According to r2SCAN, orthorhombic TaPdPt (Ama2) has a ⟨q$_{Bader}$⟩(Ta) of 1.71 e, a ⟨q$_{Bader}$⟩(Pd) of -0.62 e and a ⟨q$_{Bader}$⟩(Pt) of -1.09 e. At the r2SCAN level, YNi2 (Fd-3m) shows an imaginary part of the interband dielectric function at 3 eV of 14 and an imaginary part of the interband dielectric function at 5 eV of 7.4. According to r2SCAN, orthorhombic Mg$_{3}$Rh$_{3}$Ga$_{2}$ (Immm) has an EFG tensor eigenvalue V$_{zz}$ for Ga of -6.62 ×10²¹ V/m², an EFG asymmetry parameter η at the Ga site of 0.23, a size of the Ga NMR quadrupolar coupling C$_{Q}$ of 27.4 MHz and a frequency of the uppermost Ga NQR line of 13.8 MHz. At the r2SCAN+U level, triclinic Li$_{2}$VP$_{2}$O$_{7}$ (P-1) shows an electron effective mass m$_{e}$* at 11° to [1−10] of 0.53 m0, an electron effective mass m$_{e}$* at 13° to [110] of 0.57 m0 and an electron effective mass along a direction 12° from the reciprocal axis c* of 0.61 m0. At the r2SCAN level, tetragonal Ni$_{7}$GaP$_{2}$ (I4/mmm) shows an imaginary part of the interband dielectric function at 3 eV of 9.2 and an imaginary part of the interband dielectric function at 5 eV of 6.2. At the r2SCAN+U level, monoclinic Ba$_{3}$FeGe$_{5}$O$_{14}$ (C2) shows a ⟨q$_{Bader}$⟩(Ba) of 1.66 e, a ⟨q$_{Bader}$⟩(Fe) of 1.52 e, a ⟨q$_{Bader}$⟩(Ge) of 2.43 e and a ⟨q$_{Bader}$⟩(O) of -1.33 e. At the r2SCAN level, cubic LaScAgZn (F-43m) shows a ⟨q$_{Bader}$⟩(La) of 1.27 e, a ⟨q$_{Bader}$⟩(Sc) of 1.40 e, a ⟨q$_{Bader}$⟩(Ag) of -1.44 e and a ⟨q$_{Bader}$⟩(Zn) of -1.24 e. According to r2SCAN, tetragonal Sc$_{4}$ZrAl$_{5}$ (P4/mmm) has an imaginary part of the interband dielectric function at 0.5 eV of 39, an imaginary part of the interband dielectric function at 0.75 eV of 22, an imaginary part of the interband dielectric function at 1 eV of 21, an imaginary part of the interband dielectric function at 1.25 eV of 24, an imaginary part of the interband dielectric function at 1.5 eV of 31 and an imaginary part of the interband dielectric function at 2 eV of 30.